First-principles data

Task: estimate the transition-state theory on r2SCAN+rVV10 result for MoCl5 adsorbed on clean C54-TiSi2(001) (1.57 nm² supercell, gas pressure 10 Pa) (remark: not checked against measurements; the slab has a lower form).
Answer: log₁₀ of the equilibrium fractional surface coverage of the undissociated molecule at 250 °C, reactions excluded 0.0